We ran r²SCAN+U+rVV10 on CsFeTiO4 in F-43m and found that its net spin moment is 0.00 μ_B/atom.
When the thallium iron sulfide TlFe₂S₂ in I4/mmm is calculated with PBEsol, the net spin moment is 0.00 μ_B/atom.
When the cesium beryllium tantalum oxide CsBeTaO₄ in F4̄3m is calculated with r²SCAN, the net spin moment is 0.00 μ_B/atom.
When CsRe2P2 in I4/mmm is calculated with r²SCAN, the net spin moment is 0.11 μ_B/atom.